| crystal | case | method | remark | AIM atomic charge of the reacting Si at the TS geometry [e] | AIM atomic charge of the reacting H at the TS geometry [e] |
|---|---|---|---|---|---|
| α-quartz SiO2 (10-10) slab, vicinal silanol coverage 7.6 nm⁻² | etch step (*O)3Si(OH) + H2O(g) → (*O)2Si(OH)2 + *OH (H2O breaking the Si-O back bond), periodic slab with a lateral area of 1.31 nm² | r2SCAN+rVV10 | charges from the smooth valence density | 3.24 | 0.66 |